DFT results

1. SrPt$_2$Cd$_3$ [P6/mmm, hexagonal]: SevenNet-l3i5 (machine-learned potential) (remark: without LO-TO splitting) highest phonon wavenumber at q = 0 (without LO–TO splitting) 183 cm-1
2. Ni3C [R-3c], +2% biaxial strain in the (10-10) plane: DFT-PBEsol (remark: without LO-TO splitting) highest phonon wavenumber at q = 0 (without LO–TO splitting) 704 cm-1
3. Ca$_2$Ru [Fm-3m, cubic]: DFT-r2SCAN (remark: without LO-TO splitting) highest phonon wavenumber at q = 0 (without LO–TO splitting) 191 cm-1
4. KSrCO$_3$F [P-6m2, hexagonal], -3% biaxial strain in the (0001) plane: DFT-PBEsol (remark: without LO-TO splitting) highest phonon wavenumber at q = 0 (without LO–TO splitting) 1451 cm-1
5. NbSi$_4$C$_2$Ge$_3$ [Imm2, orthorhombic]: DFT-PBEsol (remark: without LO-TO splitting) highest phonon wavenumber at q = 0 (without LO–TO splitting) 781 cm-1
6. SrAgRhH$_6$ [F-43m, cubic], on the lattice of CaAgRhH6: DFT-PBEsol (remark: without LO-TO splitting) highest phonon wavenumber at q = 0 (without LO–TO splitting) 1902 cm-1
7. Si$_7$Ge$_9$ [P3m1, trigonal], +2.4% uniaxial strain along [0001]: DFT-r2SCAN (remark: without LO-TO splitting) highest phonon wavenumber at q = 0 (without LO–TO splitting) 480 cm-1
8. hcp Ir [P63/mmc], +2.4% biaxial strain in the (11-20) plane: DFT-HSE06 (remark: without LO-TO splitting) highest phonon wavenumber at q = 0 (without LO–TO splitting) 157 cm-1
9. Sr$_2$Ca$_2$Mg$_2$AsP$_3$ [Cm, monoclinic], +2.25% shear strain between [001] and [010]: DFT-r2SCAN (remark: without LO-TO splitting) highest phonon wavenumber at q = 0 (without LO–TO splitting) 344 cm-1
10. RuAsTe [P2$_1$/c, monoclinic], +3.6% shear strain between [100] and [010]: DFT-r2SCAN (remark: without LO-TO splitting) highest phonon wavenumber at q = 0 (without LO–TO splitting) 302 cm-1
11. TiCuSi2 [P4/nmm]: DFT-HSE06 (remark: without LO-TO splitting) highest phonon wavenumber at q = 0 (without LO–TO splitting) 367 cm-1
12. Sc$_2$PAs [R-3m, rhombohedral]: DFT-PBEsol (remark: without LO-TO splitting) highest phonon wavenumber at q = 0 (without LO–TO splitting) 317 cm-1
13. KNaCa$_2$Br$_6$ [R3, rhombohedral]: MACE-MPA-0+D3(BJ) (machine-learned potential) (remark: without LO-TO splitting) highest phonon wavenumber at q = 0 (without LO–TO splitting) 198 cm-1
14. Ti$_4$BN$_3$ [Pm-3m, cubic]: DFT-PBEsol (remark: without LO-TO splitting) highest phonon wavenumber at q = 0 (without LO–TO splitting) 672 cm-1
15. MgSnO3 [P21/m], -0.8% uniaxial strain along [010]: PET-OMat-S (machine-learned potential) (remark: without LO-TO splitting) highest phonon wavenumber at q = 0 (without LO–TO splitting) 680 cm-1
16. Al2BP2As [I-4m2], +2% uniaxial strain along [100]: DFT-PBEsol (remark: without LO-TO splitting) highest phonon wavenumber at q = 0 (without LO–TO splitting) 622 cm-1